First-principles data

Within HSE06, Ag$_5$GeO$_4$ (space group P2$_1$/c) is found to have a calculated band-gap energy of 1.69 eV.
Within r2SCAN, Ga16RhSn7O32 (space group Cm) is found to have an elastic shear modulus of 30 GPa and a modulus of elasticity in tension of 79 GPa.